Computed values

Calculations on AlInZnZr (Pmmm, no. 47) with HSE12s yield a DOS near EF (about ±0.2 eV) of 0.225 states/eV per atom and a ⟨vF⟩ of 9.218 10⁵ m/s.